Calculated properties

We ran r2SCAN on tetragonal Ba2TiSnO6 (P4/mmm) and found that its lattice parameter a is 4.074 Å, its c lattice constant is 8.114 Å, its ρ is 6.623 g/cm³ and its mean nearest-neighbour (NN) spacing is 2.172 Å.